BiSbSeTe2, neutral Sb vacancy in a sheet, 35-atom cell | DFT-PBE | height difference Δz between the highest and lowest atoms: 7.167 Å | avg. 1NN radial relaxation around the defect (+ outward, − inward): 0.061 Å | max. displacement of host atoms: 0.107 Å
Se2W, Nb replacing W (NbW) in a sheet, 11.1% Nb | DFT (LDA) | height difference Δz between the highest and lowest atoms: 3.363 Å | average distance from the impurity site to the 6 nearest atoms: 2.548 Å | relative variation of the area per atom: 0.740 %
Si3H in P-3m1, sheet, 1 layer | rev-vdW-DF2 | height difference Δz between the highest and lowest atoms: 10.12 Å | lattice parameter along the a axis: 3.852 Å
Mo3Se2Te6W, neutral W antisite on the Te site (WTe) (site 3 of 6) in a sheet, 24-atom cell | rVV10 | height difference Δz between the highest and lowest atoms: 11.09 Å | avg. 1NN radial relaxation around the defect (+ outward, − inward): -0.033 Å | max. displacement of host atoms: 0.453 Å
C, B on a lattice site (BC) in a sheet, under +2% of biaxial strain in its plane, 3.12% B | DFT-PBEsol | height difference Δz between the highest and lowest atoms: 0.000 Å | average distance from the impurity site to the 3 nearest atoms: 1.515 Å | relative variation of the area per atom: 0.000 %
SSeW, neutral vacancy on the Se sublattice (VSe) in a sheet, 36-atom cell | DFT (r2SCAN) | height difference Δz between the highest and lowest atoms: 3.396 Å | avg. 1NN radial relaxation around the defect (+ outward, − inward): -0.045 Å | max. displacement of host atoms: 0.146 Å
NbSe2, P replacing Se (PSe) in a sheet, under +0.5% of biaxial strain in its plane, 7.14% P | DFT-PBEsol | height difference Δz between the highest and lowest atoms: 3.428 Å | average distance from the impurity site to the 3 nearest atoms: 2.410 Å | relative variation of the area per atom: 0.000 %
Bi2Sb2SeTe5, I substituting for Te (next to 1 Bi and 2 Sb) in a sheet, 10% I | DFT-PBE | height difference Δz between the highest and lowest atoms: 7.543 Å | average distance from the impurity site to the 3 nearest atoms: 3.259 Å | relative variation of the area per atom: 2.606 %
Sb2Te3, neutral vacancy on the Sb sublattice (VSb) in a sheet, 35-atom cell | DFT-PBE | height difference Δz between the highest and lowest atoms: 7.386 Å | avg. 1NN radial relaxation around the defect (+ outward, − inward): -0.008 Å | max. displacement of host atoms: 0.197 Å
BiIn2SbTe6, neutral In antisite on the Te site (InTe) (next to 2 Bi and 1 In) in a sheet, 20-atom cell | DFT-PBE | height difference Δz between the highest and lowest atoms: 8.270 Å | avg. 1NN radial relaxation around the defect (+ outward, − inward): 0.068 Å | max. displacement of host atoms: 0.535 Å
In3Ga3S2Se4, Cl substituting for S (next to 2 Ga and 1 In) in a sheet, 16.7% Cl | DFT-PBEsol | height difference Δz between the highest and lowest atoms: 5.173 Å | average distance from the impurity site to the 3 nearest atoms: 2.603 Å | relative variation of the area per atom: 1.658 %
ordered GaTe0.5Se0.5, neutral vacancy on the Ga sublattice (VGa) (next to 1 Ga and 3 Te) in a sheet, 36-atom cell | DFT-PBEsol | height difference Δz between the highest and lowest atoms: 4.947 Å | avg. 1NN radial relaxation around the defect (+ outward, − inward): -0.111 Å | max. displacement of host atoms: 0.490 Å
BrClN2Ti2, neutral Cl antisite on the Br site (ClBr) in a sheet, 24-atom cell | DFT-PBE | height difference Δz between the highest and lowest atoms: 5.375 Å | avg. 1NN radial relaxation around the defect (+ outward, − inward): -0.007 Å | max. displacement of host atoms: 0.036 Å
HfSTe3W, Ta replacing Hf (TaHf) in a sheet, 16.7% Ta | DFT-PBEsol | height difference Δz between the highest and lowest atoms: 3.856 Å | average distance from the impurity site to the 2 nearest atoms: 2.398 Å | relative variation of the area per atom: -0.390 %
GaInSe3, Pb replacing In (PbIn) in a sheet, 25% Pb | DFT-PBE | height difference Δz between the highest and lowest atoms: 6.670 Å | average distance from the impurity site to the 6 nearest atoms: 2.917 Å | relative variation of the area per atom: 1.252 %
ClY, S replacing Cl (SCl) in a sheet, 5.56% S | DFT-PBEsol | height difference Δz between the highest and lowest atoms: 6.324 Å | average distance from the impurity site to the 3 nearest atoms: 2.590 Å | relative variation of the area per atom: 2.086 %
GeSb2Te4, Pb substituting for Sb (site 2 of 2) in a sheet, 25% Pb | DFT (r2SCAN) | height difference Δz between the highest and lowest atoms: 11.29 Å | average distance from the impurity site to the 6 nearest atoms: 3.220 Å | relative variation of the area per atom: -0.096 %
ordered AlSe0.5S0.5, Cd replacing Al (CdAl) (next to 1 Al and 3 S) in a sheet, 7.14% Cd | DFT-PBEsol | height difference Δz between the highest and lowest atoms: 4.911 Å | average distance from the impurity site to the 4 nearest atoms: 2.564 Å | relative variation of the area per atom: 2.270 %
FTl-I, nanosheet, 4 layers | rev-vdW-DF2 (remark: doubtful) | height difference Δz between the highest and lowest atoms: 21.63 Å | average interlayer distance d: 6.157 Å
Al2BN3, neutral vacancy on the B sublattice (VB) in a sheet, 24-atom cell | DFT-PBEsol | height difference Δz between the highest and lowest atoms: 0.954 Å | avg. 1NN radial relaxation around the defect (+ outward, − inward): 0.066 Å | max. displacement of host atoms: 0.678 Å
CdCl2, neutral vacancy on the Cd sublattice (VCd) in a sheet, under +0.8% of biaxial strain in its plane, 36-atom cell | DFT-PBEsol | height difference Δz between the highest and lowest atoms: 2.929 Å | avg. 1NN radial relaxation around the defect (+ outward, − inward): 0.152 Å | max. displacement of host atoms: 0.159 Å
SSeZr, neutral vacancy on the Se sublattice (VSe) in a sheet, 36-atom cell | DFT (r2SCAN) | height difference Δz between the highest and lowest atoms: 3.455 Å | avg. 1NN radial relaxation around the defect (+ outward, − inward): 0.408 Å | max. displacement of host atoms: 0.411 Å
NbS2Se2W, As replacing Se (AsSe) (next to 2 Nb and 1 W) in a sheet, under +1.6% of biaxial strain in its plane, 25% As | DFT-PBE | height difference Δz between the highest and lowest atoms: 3.411 Å | average distance from the impurity site to the 3 nearest atoms: 2.619 Å | relative variation of the area per atom: 0.000 %
Bi2GeTe4, Br replacing Te (BrTe) (next to 6 Bi) in a sheet, under +3% of biaxial strain in its plane, 6.25% Br | DFT-PBE | height difference Δz between the highest and lowest atoms: 11.01 Å | average distance from the impurity site to the 6 nearest atoms: 3.328 Å | relative variation of the area per atom: 0.000 %
AsB in P63/mmc, #194, nanosheet, 4 layers | rev-vdW-DF2 (remark: doubtful) | height difference Δz between the highest and lowest atoms: 11.21 Å
B6C3SeS2, neutral S-on-B antisite (3-fold site) in a sheet, 36-atom cell | DFT-PBEsol | height difference Δz between the highest and lowest atoms: 3.404 Å | avg. 1NN radial relaxation around the defect (+ outward, − inward): 0.105 Å | max. displacement of host atoms: 0.109 Å
GeIn2Te4, neutral vacancy on the Te sublattice (VTe) (6-fold site) in a sheet, 28-atom cell | DFT (r2SCAN) | height difference Δz between the highest and lowest atoms: 10.95 Å
STeW, Sb replacing Te (SbTe) in a sheet, 14.3% Sb | DFT-PBE | height difference Δz between the highest and lowest atoms: 3.444 Å | average distance from the impurity site to the 3 nearest atoms: 2.791 Å | relative variation of the area per atom: 0.993 %
OSn, neutral vacancy on the O sublattice (VO) in a sheet, 36-atom cell | DFT-PBE | height difference Δz between the highest and lowest atoms: 2.513 Å | avg. 1NN radial relaxation around the defect (+ outward, − inward): -0.092 Å | max. displacement of host atoms: 0.345 Å
MoS2, neutral vacancy on the Mo sublattice (VMo) in a sheet, under +1.2% of biaxial strain in its plane, 36-atom cell | DFT-PBEsol | height difference Δz between the highest and lowest atoms: 3.132 Å | avg. 1NN radial relaxation around the defect (+ outward, − inward): 0.074 Å | max. displacement of host atoms: 0.083 Å
BN, neutral vacancy on the B sublattice (VB) in a sheet, 32-atom cell | DFT (r2SCAN) | height difference Δz between the highest and lowest atoms: 0.000 Å | avg. 1NN radial relaxation around the defect (+ outward, − inward): 0.070 Å | max. displacement of host atoms: 0.070 Å
HfS6Zr2, neutral vacancy on the Zr sublattice (VZr) in a sheet, 27-atom cell | DFT-PBEsol | height difference Δz between the highest and lowest atoms: 3.061 Å | avg. 1NN radial relaxation around the defect (+ outward, − inward): -0.327 Å | max. displacement of host atoms: 1.943 Å